Computed values

compound	space group	system	method	surface energy σ [J/m²]
Ca2Pd2Cu	Fdd2	(100) surface, 9.6 Å film	SevenNet-0 (machine-learned potential)	0.8